* LaVN2 [P4/mmm]: PET-OMat-S (machine-learned potential) volume 14 Å³ per atom